Computed values

PBEsol run on Ag1 Al1 S2 (space group P3m1), under biaxial strain of +1% in the (10-10) plane (remark: without LO-TO splitting) finished: top zone-centre optical mode = 440 cm^-1
r2SCAN run on Si1 Zr2 (space group I4/mcm), using the Zr2Ge cell parameters (remark: without LO-TO splitting) finished: top zone-centre optical mode = 327 cm^-1
PBEsol run on Hg1 Pb2 S6 Sn3 (space group C2/m) (remark: without LO-TO splitting) finished: top zone-centre optical mode = 269 cm^-1
Stillinger-Weber (force field) run on Cd5 Se4 Te2 Zn1 (space group P3m1) (remark: without LO-TO splitting) finished: top zone-centre optical mode = 300 cm^-1
PBEsol run on ScLuO3 (space group P-6m2) (remark: without LO-TO splitting) finished: top zone-centre optical mode = 695 cm^-1
PBEsol run on TiZrGe (space group P4/nmm) (remark: without LO-TO splitting) finished: top zone-centre optical mode = 265 cm^-1
PBEsol run on Ge2 O5 Zn3 (space group Cm) (remark: without LO-TO splitting) finished: top zone-centre optical mode = 644 cm^-1
HSE06 run on Al6 Ir1 Ni1 Rh4 (space group I4/mmm) (remark: without LO-TO splitting) finished: top zone-centre optical mode = 396 cm^-1
HSE06+D3 run on ordered BCl0.5Br2.5 (space group Pm) (remark: without LO-TO splitting) finished: top zone-centre optical mode = 916 cm^-1
HSE06 run on Ba1 Ga3 Pt1 (space group I4mm) (remark: without LO-TO splitting) finished: top zone-centre optical mode = 179 cm^-1
MACE-MPA-0 (machine-learned potential) run on Ag1 H2 I4 Rb1 (space group I222) (remark: without LO-TO splitting) finished: top zone-centre optical mode = 932 cm^-1
SevenNet-0 (machine-learned potential) run on Br1 K1 O2 Se1 (space group P2_1/m) (remark: without LO-TO splitting) finished: top zone-centre optical mode = 828 cm^-1
r2SCAN run on Bi2 Cd1 N4 Si1 (space group I-42m), external pressure of 10 GPa (remark: without LO-TO splitting) finished: top zone-centre optical mode = 799 cm^-1
PBEsol run on Au4 Bi1 In2 P1 (space group I4/mmm) (remark: without LO-TO splitting) finished: top zone-centre optical mode = 247 cm^-1
PBEsol run on LaCuAs (space group P63/mmc), on the lattice of LaAgAs (remark: without LO-TO splitting) finished: top zone-centre optical mode = 155 cm^-1
HSE06 run on Al1 Cu1 Se4 Sn1 (space group I-4), under biaxial strain of +1% in the (001) plane (remark: without LO-TO splitting) finished: top zone-centre optical mode = 348 cm^-1